AgAl5Se8 (P-42m, no. 111) was studied in r2SCAN+rVV10, where its VB1–VB2 splitting equals 0.00 eV.

Sc2Te3 (C2/m) was studied in r2SCAN+rVV10, where its VB1–VB2 splitting equals 0.00 eV.

Ag2AlBS4 (I-4, no. 82) was studied in r²SCAN, where its VB1–VB2 splitting equals 0.37 eV.

C6H8IN3O2 (P-1, no. 2) was studied in r2SCAN+rVV10, where its VB1–VB2 splitting equals 0.03 eV.

CsRbSiOSeS (C2/m, no. 12) was studied in r2SCAN+rVV10, where its VB1–VB2 splitting equals 0.00 eV.

Within r²SCAN, Ag2Mo2O5(SeO3)2 (C2/c, no. 15) is found to have a VB1–VB2 splitting of 0.00 eV.

Within r2SCAN+rVV10, TcO3Cl (P21/c, no. 14) is found to have a VB1–VB2 splitting of 0.00 eV.

C24H31KN4O16 (P-1, no. 2) was studied in r2SCAN+rVV10, where its VB1–VB2 splitting equals 0.11 eV.